DFT results

Calculations on Hf-substituted perovskite BaZrO3 (6 Hf on Zr sites per 8 formula units) (one quasi-random cell, stress-free, space group P4/mmm, pseudocubic axes a ≤ b ≤ c) with PBEsol on r2SCAN+rVV10 geometries (remark: not checked against measurements) yield an average BEC of Zr along a of 5.96 e, a bb component of the Born effective charge tensor averaged over Zr sites of 5.96 e, a mean Z*_cc(Zr) of 6.15 e, an average BEC of O along a of -2.89 e, a bb component of the Born effective charge tensor averaged over O sites of -2.89 e and a mean Z*_cc(O) of -2.90 e.